Simulation summary

PBE predicts that WMo<sub>2</sub>Si<sub>6</sub> (space group C222) (remark: doubtful: it includes the strain energy of another functional's geometry) has a ΔE<sub>f</sub> of -0.40 eV per atom. r2SCAN+D4 gives CdCl<sub>2</sub> (space group R-3m) a ΔE<sub>f</sub> of -1.42 eV per atom. In the lab, it shows a formation enthalpy of -391.5 kJ/mol, or -1.353 eV/atom (C19, 298.15 K). LAK gives cristobalite-type GeO<sub>2</sub> (space group P4<sub>1</sub>2<sub>1</sub>2) a ΔE<sub>f</sub> of -1.79 eV per atom. Experiment gives GeO2 (phase not stated) a formation enthalpy of -536.8 kJ/mol (298 K). PBEsol predicts that ZrGeSi4N8 (space group F-43m) has a ΔE<sub>f</sub> of -0.98 eV per atom. PBE predicts that Na2ZrSe3 (space group P-1) (remark: doubtful: it includes the strain energy of another functional's geometry) has a ΔE<sub>f</sub> of -1.25 eV per atom. PBE predicts that HfVO<sub>4</sub> (space group Pmc2<sub>1</sub>) has a ΔE<sub>f</sub> of -2.88 eV per atom. PET-OMAD-S+D3(BJ) (machine-learned potential) gives ordered W<sub>0.5</sub>Mo<sub>0.5</sub>S<sub>2</sub> (space group C2/m) a ΔE<sub>f</sub> of -1.06 eV per atom. r²SCAN gives GaYO<sub>3</sub> (space group R-3c) a ΔE<sub>f</sub> of -2.95 eV per atom. PET-OMat-S (machine-learned potential) gives TiNbAl<sub>4</sub> (space group Amm2) a ΔE<sub>f</sub> of -0.35 eV per atom. r²SCAN gives CsScMoWO<sub>8</sub> (space group P3m1) a ΔE<sub>f</sub> of -2.65 eV per atom. PBE gives WIrO<sub>4</sub> (space group P-42<sub>1</sub>m) a ΔE<sub>f</sub> of -1.35 eV per atom. LDA predicts that a sheet of ScSbSeTe2 (space group R3m) (1 layer) (remark: doubtful: it includes the strain energy of another functional's geometry) has a ΔE<sub>f</sub> of -0.63 eV per atom. PBEsol predicts that ordered Cs<sub>0.75</sub>Rb<sub>0.25</sub>F (space group Pm-3m) has a ΔE<sub>f</sub> of -2.65 eV per atom. r²SCAN predicts that W<sub>2</sub>MoSi<sub>6</sub> (space group C222) (remark: doubtful: it includes the strain energy of another functional's geometry) has a ΔE<sub>f</sub> of -0.31 eV per atom. PET-MAD-S 1.6 (machine-learned potential) predicts that ordered Sr<sub>0.5</sub>Ca<sub>0.5</sub>Cd<sub>2</sub>Sb<sub>2</sub> (space group P-3m1) has a ΔE<sub>f</sub> of -0.62 eV per atom. PET-OMAD-S (machine-learned potential) predicts that ordered In<sub>0.6</sub>Ga<sub>0.4</sub>P<sub>0.4</sub>As<sub>0.6</sub> (space group R3m) has a ΔE<sub>f</sub> of -0.23 eV per atom. PBE gives VMoN2 (space group P-6m2) (remark: doubtful: it includes the strain energy of another functional's geometry) a ΔE<sub>f</sub> of -0.74 eV per atom. SevenNet-0 (machine-learned potential) predicts that ZrTaC2 (space group R-3m) has a ΔE<sub>f</sub> of -0.81 eV per atom. PBEsol gives AlIn<sub>3</sub>Ga<sub>2</sub>As<sub>6</sub> (space group P1) a ΔE<sub>f</sub> of -0.27 eV per atom. LDA gives Sr<sub>3</sub>MgIrO<sub>6</sub> (space group R-3c) a ΔE<sub>f</sub> of -2.63 eV per atom. r²SCAN predicts that ZnCd<sub>2</sub>F<sub>2</sub>Br<sub>4</sub> (space group I4/mmm) (remark: doubtful: it includes the strain energy of another functional's geometry) has a ΔE<sub>f</sub> of -1.42 eV per atom. MACE-MPA-0 (machine-learned potential) predicts that SnZn3O4 (space group Cm) has a ΔE<sub>f</sub> of -1.41 eV per atom. r2SCAN+rVV10 gives LaPtGe (space group I4<sub>1</sub>md) (remark: doubtful: it includes the strain energy of another functional's geometry) a ΔE<sub>f</sub> of -1.21 eV per atom. SevenNet-0 (machine-learned potential) gives ordered In<sub>0.5</sub>GaAl<sub>0.5</sub>O<sub>3</sub> (space group R3) a ΔE<sub>f</sub> of -2.05 eV per atom. PBE predicts that PdTeSe (space group C2/m) has a ΔE<sub>f</sub> of -0.31 eV per atom. PBEsol predicts that a two-dimensional structure of In<sub>6</sub>Te<sub>3</sub>Se<sub>2</sub>S has a ΔE<sub>f</sub> of -0.37 eV per atom. r2SCAN+rVV10 gives ZrSnS4 (space group P2/m) (remark: doubtful: it includes the strain energy of another functional's geometry) a ΔE<sub>f</sub> of -1.16 eV per atom. PET-OMAD-S (machine-learned potential) gives alpha-WB (space group I41/amd) a ΔE<sub>f</sub> of -0.41 eV per atom. As measured, WB (I41/amd) has a formation enthalpy of -17 kcal/mol (298 K). PBE predicts that Y<sub>3</sub>Ga<sub>2</sub>InN<sub>6</sub> (space group Cm) (remark: doubtful: it includes the strain energy of another functional's geometry) has a ΔE<sub>f</sub> of -0.72 eV per atom. AM05 gives ZrNbN<sub>2</sub> (space group P-6m2) (remark: doubtful: it includes the strain energy of another functional's geometry) a ΔE<sub>f</sub> of -1.70 eV per atom. PBE predicts that cotunnite-type CaH<sub>2</sub> (space group Pnma) has a ΔE<sub>f</sub> of -0.57 eV per atom. Experiment gives it a formation enthalpy of -192.5 kJ/mol (298 K). PET-OMAD-S+D3(BJ) (machine-learned potential) gives Hf<sub>2</sub>Sn<sub>3</sub>S<sub>7</sub>Se<sub>3</sub> (space group P3m1) a ΔE<sub>f</sub> of -0.95 eV per atom.